* BaGa$_{12}$O$_{19}$ in P6$_{3}$mc, Na in an interstitial position: a hydrogen-like model (on r2SCAN's band mass) (remark: a hydrogen-like estimate) donor ionization energy ΔE$_{D}$ from the conduction band edge 0.02 eV, ionisation energy of the defect's deepest level with respect to the closer band edge 0.02 eV
* AgCuMgSiTe$_{4}$ in I$\bar{4}$, H in an interstitial position: r2SCAN, against HSE06's band edges donor ionization energy ΔE$_{D}$ from the conduction band edge 0.87 eV, acceptor ionization energy ΔE$_{A}$ from the valence band edge 0.60 eV, ionisation energy of the defect's deepest level with respect to the closer band edge 0.60 eV, E$_{f}$(H_i⁺, E$_{F}$ = E$_{VBM}$) 1.18 eV
* X1-Tm$_{2}$SiO$_{5}$, Cu in an interstitial position: r2SCAN, against HSE06's band edges (remark: 4f levels left out) donor ionization energy ΔE$_{D}$ from the conduction band edge 1.75 eV, acceptor ionization energy ΔE$_{A}$ from the valence band edge 4.76 eV, ionisation energy of the defect's deepest level with respect to the closer band edge 1.82 eV
* wurtzite AgI, H in an interstitial position: r2SCAN, against HSE06's band edges donor ionization energy ΔE$_{D}$ from the conduction band edge 1.69 eV, acceptor ionization energy ΔE$_{A}$ from the valence band edge 1.20 eV, ionisation energy of the defect's deepest level with respect to the closer band edge 1.20 eV, E$_{f}$(H_i⁺, E$_{F}$ = E$_{VBM}$) 1.21 eV
* SnO in Pca21, interstitial H: r2SCAN+rVV10, against HSE06's band edges donor ionization energy ΔE$_{D}$ from the conduction band edge 0.75 eV, acceptor ionization energy ΔE$_{A}$ from the valence band edge 1.51 eV, ionisation energy of the defect's deepest level with respect to the closer band edge 0.75 eV, E$_{f}$(H_i⁺, E$_{F}$ = E$_{VBM}$) 0.25 eV
* ScInO$_{3}$ in R3c, H in an interstitial position: r2SCAN, against HSE06's band edges donor ionization energy ΔE$_{D}$ from the conduction band edge 0.41 eV, acceptor ionization energy ΔE$_{A}$ from the valence band edge 4.03 eV, ionisation energy of the defect's deepest level with respect to the closer band edge 0.41 eV, formation energy of interstitial H⁺ with the Fermi level at the valence band maximum (H$_{2}$ gas reference) -1.88 eV
* ZnAl$_{2}$O$_{4}$ spinel, N incorporated on the O sublattice: r2SCAN, against HSE06's band edges donor ionization energy ΔE$_{D}$ from the conduction band edge 4.74 eV, acceptor ionization energy ΔE$_{A}$ from the valence band edge 2.34 eV, energy depth of the deepest N-related level 2.34 eV
* ZnSiN$_{2}$ in Pmc2$_{1}$, Ag in an interstitial position: r2SCAN, against HSE06's band edges donor ionization energy ΔE$_{D}$ from the conduction band edge 1.09 eV, ionisation energy of the defect's deepest level with respect to the closer band edge 1.09 eV
* CsSbSe2 in P21/c, Sn on Sb's site: r2SCAN, against HSE06's band edges donor ionization energy ΔE$_{D}$ from the conduction band edge 1.29 eV, ionisation energy of the defect's deepest level with respect to the closer band edge 1.02 eV, acceptor ionization energy ΔE$_{A}$ from the valence band edge 1.02 eV
* InAl$_{4}$Sb$_{4}$As in R3m, H in an interstitial position: r2SCAN+rVV10, against HSE06's band edges donor ionization energy ΔE$_{D}$ from the conduction band edge 0.51 eV, acceptor ionization energy ΔE$_{A}$ from the valence band edge 0.62 eV, ionisation energy of the defect's deepest level with respect to the closer band edge 0.51 eV, E$_{f}$(H_i⁺, E$_{F}$ = E$_{VBM}$) 1.27 eV
* Ga$_{3}$Al$_{4}$SbAs$_{4}$P$_{2}$ in Imm2, H in an interstitial position: r2SCAN, against HSE06's band edges donor ionization energy ΔE$_{D}$ from the conduction band edge 1.07 eV, acceptor ionization energy ΔE$_{A}$ from the valence band edge 0.07 eV, ionisation energy of the defect's deepest level with respect to the closer band edge 0.07 eV, formation energy of interstitial H⁺ with the Fermi level at the valence band maximum (H$_{2}$ gas reference) 1.84 eV
* MgZnTeSe in P3m1, H in an interstitial position: r2SCAN, against HSE06's band edges donor ionization energy ΔE$_{D}$ from the conduction band edge 1.45 eV, acceptor ionization energy ΔE$_{A}$ from the valence band edge 0.80 eV, ionisation energy of the defect's deepest level with respect to the closer band edge 0.80 eV, E$_{f}$(H_i⁺, E$_{F}$ = E$_{VBM}$) 1.24 eV
* Ca$_{4}$HfZr$_{3}$S$_{12}$ in R3, Na incorporated on the Ca sublattice: r2SCAN, against HSE06's band edges donor ionization energy ΔE$_{D}$ from the conduction band edge 2.40 eV, acceptor ionization energy ΔE$_{A}$ from the valence band edge 0.59 eV, ionisation energy of the defect's deepest level with respect to the closer band edge 0.59 eV
* I-Cu2WS4 in I-42m, interstitial H: r2SCAN+rVV10, against HSE06's band edges donor ionization energy ΔE$_{D}$ from the conduction band edge 1.07 eV, acceptor ionization energy ΔE$_{A}$ from the valence band edge 2.05 eV, ionisation energy of the defect's deepest level with respect to the closer band edge 1.07 eV
* InI in Cmcm, interstitial H: r2SCAN, against HSE06's band edges donor ionization energy ΔE$_{D}$ from the conduction band edge 0.67 eV, acceptor ionization energy ΔE$_{A}$ from the valence band edge 1.03 eV, ionisation energy of the defect's deepest level with respect to the closer band edge 0.67 eV, E$_{f}$(H_i⁺, E$_{F}$ = E$_{VBM}$) 0.79 eV
* Nd$_{2}$Si$_{2}$O$_{7}$ in P4$_{1}$2$_{1}$2, F incorporated on the O sublattice: r2SCAN, against HSE06's band edges (remark: 4f levels left out) donor ionization energy ΔE$_{D}$ from the conduction band edge 1.19 eV, acceptor ionization energy ΔE$_{A}$ from the valence band edge 5.04 eV, energy depth of the deepest F-related level 1.19 eV
* B$_{2}$AsP in I$\bar{4}$2d, H in an interstitial position: r2SCAN, against HSE06's band edges donor ionization energy ΔE$_{D}$ from the conduction band edge 0.79 eV, acceptor ionization energy ΔE$_{A}$ from the valence band edge 1.08 eV, ionisation energy of the defect's deepest level with respect to the closer band edge 0.79 eV, E$_{f}$(H_i⁺, E$_{F}$ = E$_{VBM}$) 2.31 eV
* trigonal Mg$_{3}$As$_{2}$, H in an interstitial position: r2SCAN+rVV10, against HSE06's band edges donor ionization energy ΔE$_{D}$ from the conduction band edge 0.93 eV, acceptor ionization energy ΔE$_{A}$ from the valence band edge 0.60 eV, ionisation energy of the defect's deepest level with respect to the closer band edge 0.60 eV, E$_{f}$(H_i⁺, E$_{F}$ = E$_{VBM}$) 1.29 eV
* NdAlO3 in I4/mcm, interstitial Li: a hydrogen-like model (on r2SCAN's band mass) (remark: a hydrogen-like estimate; 4f levels left out) donor ionization energy ΔE$_{D}$ from the conduction band edge 0.01 eV, ionisation energy of the defect's deepest level with respect to the closer band edge 0.01 eV
* corundum-type Mg4Ta2O9 in P-3c1, interstitial Cu: r2SCAN, against HSE06's band edges donor ionization energy ΔE$_{D}$ from the conduction band edge 1.00 eV, ionisation energy of the defect's deepest level with respect to the closer band edge 2.67 eV
* LiCuAl$_{2}$Te$_{4}$ in I$\bar{4}$, Ni incorporated on the Cu sublattice: r2SCAN+rVV10, against HSE06's band edges donor ionization energy ΔE$_{D}$ from the conduction band edge 2.05 eV, acceptor ionization energy ΔE$_{A}$ from the valence band edge 1.74 eV, ionisation energy of the defect's deepest level with respect to the closer band edge 0.88 eV, peak position of the acceptor luminescence band 1.54 eV, classical carrier capture barrier ΔE$_{b}$ 2.96 eV
* Ca$_{3}$AlP$_{3}$ in P6$_{3}$/m, vanadium incorporated on the Al sublattice: r2SCAN, against HSE06's band edges donor ionization energy ΔE$_{D}$ from the conduction band edge 0.92 eV, acceptor ionization energy ΔE$_{A}$ from the valence band edge 1.63 eV, ionisation energy of the defect's deepest level with respect to the closer band edge 0.92 eV
* YAP (YAlO$_{3}$), Li in an interstitial position: r2SCAN, against HSE06's band edges donor ionization energy ΔE$_{D}$ from the conduction band edge 1.19 eV, ionisation energy of the defect's deepest level with respect to the closer band edge 1.19 eV
* BeAl2SiN4 in Pna21, interstitial Co: r2SCAN, against HSE06's band edges donor ionization energy ΔE$_{D}$ from the conduction band edge 2.53 eV, ionisation energy of the defect's deepest level with respect to the closer band edge 2.53 eV, acceptor ionization energy ΔE$_{A}$ from the valence band edge 4.61 eV